DFT results

Q: What does r2SCAN give for BaPd2Al3 [P6/mmm]?
A: The lattice constant a is 5.788 Å and the lattice constant c is 4.149 Å.

Q: What does HSE06 give for the (110) facet of GaZnPdRh [P4mm, no. 99] (film 6.4 angstroms in thickness) (remark: doubtful: it includes the strain energy of another functional's geometry)?
A: The surface energy is 1.39 J/m2.

Task: estimate the GFN1-xTB (tight binding) result for ordered GaP0.5As0.5 [Pmc2_1, no. 26].
Answer: volume 23.2 Å³/atom

Q: What does HSE06 give for neutral H in an interstitial position in stillwellite-type strontium borophosphate (cell size N_atoms = 24)?
A: The computed widest gap near the Fermi level is 4.296 eV, the computed gap between filled and empty levels is 4.296 eV and the net spin moment of the cell is 1 μB.